Relaxed structures from a DFT study of the gas-phase protolysis Hf(N(CH3)2)4 + H2O2 → Hf(N(CH3)2)3(OOH) + HN(CH3)2

They can include metastable forms and fragments. Learned potentials proposed many of the starting structures.

A free molecule (6 C, 19 H, 1 Hf, 3 N and 2 O atoms, singlet), relaxed in ωB97X-D3(BJ):
31
pbc="F F F"
Hf -0.252 0.69 0.014
C 0.691 -0.728 -2.655
H 0.515 -0.331 -3.674
H 1.605 -1.353 -2.699
H -0.156 -1.383 -2.399
N 0.816 0.333 -1.678
C 1.923 1.234 -1.949
H 1.986 2.018 -1.172
H 1.814 1.747 -2.925
H 2.896 0.704 -1.959
C -3.206 -0.531 0.006
H -3.465 0.503 -0.265
H -3.75 -0.783 0.938
H -3.596 -1.198 -0.789
N -1.774 -0.674 0.167
C -1.398 -2.024 0.552
H -1.696 -2.768 -0.213
H -0.304 -2.102 0.681
H -1.864 -2.328 1.51
C 2.426 -0.064 1.585
H 3.033 0.663 2.163
H 2.831 -0.101 0.562
H 2.587 -1.06 2.045
N 1.027 0.297 1.562
C 0.437 0.359 2.886
H -0.632 0.633 2.825
H 0.929 1.115 3.529
H 0.491 -0.616 3.412
O -0.628 2.709 0.162
O -1.754 2.316 -0.685
H -1.532 2.723 -1.536

The products' complex (8 C, 26 H, 1 Hf, 4 N and 2 O atoms, singlet), relaxed in ωB97X-D3(BJ):
41
pbc="F F F"
Hf 0.132 0.497 -0.272
C -2.447 -1.007 -1.406
H -2.674 0.008 -1.768
H -2.36 -1.665 -2.296
H -3.329 -1.364 -0.833
N -1.242 -1.009 -0.612
C -0.903 -2.336 -0.142
H 0.021 -2.315 0.461
H -1.697 -2.771 0.501
H -0.735 -3.048 -0.977
C -2.633 1.767 1.066
H -3.145 1.012 0.455
H -2.416 2.639 0.436
H -3.302 2.065 1.893
N -1.372 1.198 1.565
C -1.612 0.087 2.496
H -2.231 0.395 3.358
H -0.651 -0.308 2.852
H -2.131 -0.714 1.951
C 2.455 -0.996 1.116
H 3.507 -0.644 1.103
H 2.362 -1.713 1.959
H 2.287 -1.552 0.181
N 1.518 0.105 1.231
C 1.802 0.912 2.395
H 2.85 1.274 2.4
H 1.651 0.362 3.348
H 1.165 1.813 2.427
C 2.618 0.736 -1.992
H 3.479 0.047 -1.87
H 2.74 1.242 -2.972
H 2.706 1.511 -1.212
N 1.349 0.043 -1.886
C 1.211 -0.986 -2.89
H 1.287 -0.578 -3.92
H 0.234 -1.483 -2.795
H 1.998 -1.764 -2.8
O -1.04 2.042 -1.548
H -0.582 2.027 -2.404
O 0.002 2.54 -0.654
H -0.872 1.933 2.054

The reactants' complex (8 C, 26 H, 1 Hf, 4 N and 2 O atoms, singlet), relaxed in ωB97X-D3(BJ):
41
pbc="F F F"
Hf 0.053 -0.178 0.097
C 0.348 1.349 2.777
H -0.125 0.417 3.129
H 1.08 1.653 3.551
H -0.436 2.132 2.742
N 0.98 1.146 1.479
C 1.591 2.369 0.98
H 2.404 2.723 1.643
H 0.857 3.192 0.884
H 2.027 2.204 -0.019
C -1.688 2.105 -0.619
H -1.378 3.161 -0.751
H -2.705 1.999 -1.049
H -1.782 1.928 0.469
N -0.745 1.176 -1.209
C -0.582 1.368 -2.63
H 0.143 0.643 -3.031
H -1.536 1.231 -3.18
H -0.214 2.386 -2.872
C 2.556 -0.714 -1.583
H 3.332 -1.504 -1.534
H 2.867 0.083 -0.884
H 2.585 -0.287 -2.606
N 1.239 -1.212 -1.237
C 0.765 -2.243 -2.138
H -0.246 -2.572 -1.845
H 1.42 -3.137 -2.135
H 0.71 -1.883 -3.186
C -2.763 -1.371 -0.19
H -2.578 -0.885 -1.16
H -2.995 -2.438 -0.383
H -3.673 -0.912 0.247
N -1.613 -1.224 0.684
C -1.841 -1.836 1.979
H -0.954 -1.743 2.623
H -2.062 -2.918 1.885
H -2.698 -1.371 2.507
O 2.473 -0.973 2.139
H 2.129 -0.037 1.944
O 1.341 -1.694 1.634
H 1.711 -2.135 0.847
